Calculated properties

We ran r2SCAN+rVV10 on V$_3$Se$_5$ (vanadium selenide) (P$\bar{1}$) and found that its volume per atom is 20 A^3/atom.
When GaNbO$_4$ (gallium niobium oxide) (I4$_1$/a) is calculated with r2SCAN meta-GGA, the enthalpy of formation is -2.5 eV/atom.
We ran r2SCAN+rVV10 on Cu$_2$CTe$_3$ (P$\bar{3}$m1) and found that its volume per atom is 24 A^3/atom.
When Ga$_2$MoO$_6$ (gallium molybdenum oxide) (Pbcn) is calculated with r2SCAN meta-GGA, the density ρ is 5.82 g cm⁻³, the E$_{compound}$ − E$_{competing}$ phases is 54 meV atom⁻¹ and the atomization energy per atom is 5.18 eV/atom.
When ZnAlN (R3m) is calculated with r2SCAN meta-GGA, the volume per atom is 13 A^3/atom.
We ran r2SCAN meta-GGA on the (100) face of KLiLa$_5$MoTc$_4$O$_{18}$ (Pc) (remark: may be polar) and found that its surface energy σ is 1.4 J m-2.
When YRuSiO$_6$ (P$\bar{3}$1c) is calculated with r2SCAN meta-GGA, the volume per atom is 11 A^3/atom.
We ran r2SCAN+rVV10 on ordered Sn$_{0.5}$Ge$_{0.5}$Se (Pmc2$_1$) and found that its enthalpy of formation is -0.3 eV/atom.
We ran HSE06 hybrid DFT on Fe2AlIrO6 (Pnnm) and found that its computed E$_g$ (direct) is 1.81 eV.
We ran r2SCAN meta-GGA on BaMn₃RuF₁₁ (P6₃) and found that its volume per atom is 14 A^3/atom.
We ran r2SCAN meta-GGA on Cu$_2$Ti$_2$O$_5$ (copper titanium oxide) (Cm) and found that its enthalpy of formation is -2.3 eV/atom.
We ran r2SCAN meta-GGA on the Ti-Hg compound TiHg (P4/mmm) and found that its modulus of elasticity in shear is 52 GPa and its Young's modulus is 136 GPa.